DFT results

crystal & space group & functional & elastic stiffness c33 [GPa] & elastic stiffness c44 [GPa] & isotropic Poisson ratio (VRH) & polycrystalline longitudinal elastic wave velocity v$_{l}$ [km s⁻¹] & S-wave velocity of the polycrystalline material [km s⁻¹] & Debye temperature from elastic constants [K] \\
\hline
Rb$_{4}$BeP$_{2}$ (rubidium beryllium phosphide) & #166 & PBEsol & 41.47 & 4.70 & 0.300 & 3.122 & 1.670 & 169.9 \\